Simulation summary

Calculations on CO/H(1 ML, fcc)/Ru(0001) (coverage 0.99 per nm², intact) with r2SCAN+rVV10 yield a sum of the net atomic Bader charges over the adsorbate of -0.13 e and an adsorbate-induced work function change of 0.11 eV.